Simulation summary

ordered Si0.5Ge0.5 in R3m, (0001) in-plane biaxial strain of +1.6%
functional: GW (G0W0@PBE)
computed band-gap energy: 0.78 eV
expt.: Si0.5Ge0.5 (alloy, amorphous): optical gap = 1.43 eV (film, hydrogenated a-Si,Ge:H, about 50 at.% Ge, magnetron sputtered, Tauc plot)

WMoIrCoCu4 in Amm2, (001) in-plane biaxial strain of +0.5%
functional: r²SCAN
distance from Mo to its farthest first-shell neighbor: 2.734 Å
lattice strain Δd/d0 of the (001) planes: -0.603 %